At the GW (G₀W₀@r²SCAN) level, SrIn2P2 in P6_3/mmc shows a computed direct gap Eg^dir of 1.12 eV, a quasiparticle weight at the valence band maximum of 0.77, a Z(CBM) of 0.78, a computed energy gap including spin-orbit interaction of 1.12 eV and a computed min. direct gap (incl. SOC) of 1.12 eV.

At the r2SCAN meta-GGA level, InRh5S8 in F-43m shows an occupation n_5s per In atom of 1.0, a centre of gravity of the occupied In 5s states with respect to the Fermi energy of -7.20 eV, an occupation n_5p per In atom of 1.6, an occupation n_4d per Rh atom of 7.9, a centre of gravity of the occupied Rh 4d states with respect to the Fermi energy of -2.82 eV and an occupation n_3p per S atom of 4.4.

At the r²SCAN+rVV10 level, K2BiInS4 in P2/m shows a size of the In NMR quadrupolar coupling CQ of 37.4 MHz and a highest In NQR frequency of 6.18 MHz.

According to r2SCAN meta-GGA, SrNi2Sn in Pmma has a D(EF) of 0.78 per eV per atom.

According to r²SCAN+rVV10, BaIn2Bi2 in P6_3/mmc has an occupation n_5p per Ba atom of 6.0, a centre of gravity of the occupied Ba 5p states with respect to the Fermi energy of -14.46 eV, an occupation n_5s per In atom of 1.2, a centre of gravity of the occupied In 5s states with respect to the Fermi energy of -5.81 eV, an occupation n_5p per In atom of 1.8 and an occupation n_6s per Bi atom of 1.7.

According to r2SCAN meta-GGA, Sr3Au4Sn7 in C2/m has a Sr 4d contribution to N(EF) in states per eV per Sr atom of 0.31, an Au 5d contribution to N(EF) in states per eV per Au atom of 0.084, a Sn 5s contribution to N(EF) in states per eV per Sn atom of 0.071 and a Sn 5p contribution to N(EF) in states per eV per Sn atom of 0.38.

At the r2SCAN meta-GGA level, Tm3Pt4 in R-3 shows an ε″ (interband, 0.5 eV) of 76, an ε″ (interband, 0.75 eV) of 51, an ε″ (interband, 1 eV) of 48, an ε″ (interband, 1.25 eV) of 36, an ε″ (interband, 1.5 eV) of 29 and an ε″ (interband, 2 eV) of 19.

At the r2SCAN meta-GGA level, Co3Ni2 in R-3m shows a D(EF) of 0.89 per eV per atom.

At the r2SCAN meta-GGA level, Y3Pt4Si6 in P21/m shows a formation enthalpy of -1.10 eV/atom.

According to r²SCAN+rVV10, Ba2Ag2NpS5 in C2/m has a minimum Ag–S interatomic distance of 2.50 Å, a minimum Np–S interatomic distance of 2.67 Å and a minimum Ba–S interatomic distance of 3.11 Å.

According to r²SCAN+rVV10, SrHfBi2 in R-3m has a formation enthalpy of -0.67 eV/atom.

According to r2SCAN meta-GGA, trirutile CuTa2O6 has a D(EF) of 0.11 per eV per atom.